Calculated properties

Mg₅ZnSe₄Te₂ (P3m1); PET-OMat-S (machine-learned potential); shear modulus (Hill average): 14.48 GPa; Young's modulus (Hill average): 38.84 GPa; elastic constant C11: 60.84 GPa; elastic constant C12: 32.57 GPa; elastic constant C13: 27.59 GPa; elastic constant C33: 70.39 GPa
NiTaGe (Imm2); r2SCAN; reflectance at 589 nm: 51.57 %; refractive index at 589 nm: 3.953; extinction coefficient at 589 nm: 2.849; refractive index at 193 nm: 2.188; extinction coefficient at 193 nm: 2.296
antifluorite Mg₂C, -2.25% biaxial strain in the (001) plane, other dimensions held; HSE06; calculated smallest direct gap: 2.659 eV; hole mass (harmonic mean over directions): 0.643 m_e; energy relative to the unstrained cell: 13.33 meV/atom; mean in-plane stress, positive in tension: -7.522 GPa
SnSr₂H₈ (C2/m); r2SCAN; energy of formation: -0.18 eV per atom
AuMo (Pm3̄m); LDA (remark: without LO-TO splitting); top optical phonon: 115 cm⁻¹
Mo₂WSe₄Te₂ (P3m1), +3.6% uniaxial strain along [11-20]; rev-vdW-DF2; hole mass (harmonic mean over directions): 0.676 m_e; energy relative to the unstrained cell: 12.10 meV/atom; uniaxial stress, positive in tension: 4.593 GPa
RhMo₃ (Pm3̄n), +1.5% biaxial strain in the (110) plane; BEEF-vdW; density of states within about 0.2 eV of the Fermi level: 1.394 states/eV per atom; energy relative to the unstrained cell: 7.696 meV/atom; mean in-plane stress, positive in tension: 5.359 GPa
CaCsP (P4/nmm); HSE06; volume: 35.0 Å³ per atom